DFT results

Crystal, Symmetry, Functional, Result, lab value
Cr2WO6, P-31m, r²SCAN, mass per unit volume 7.13 g/cm3; energy above the convex hull of competing phases 23 meV atom⁻¹; cohesive energy 5.93 eV atom⁻¹, Cr2WO6 (P42/mnm): density = 6680 kg/m³
CoRh2Zn, P4/mmm, r²SCAN, mass per unit volume 10.39 g/cm3; energy above the convex hull of competing phases 6 meV atom⁻¹; cohesive energy 4.49 eV atom⁻¹; density of states at the Fermi level 0.62 per eV per atom, -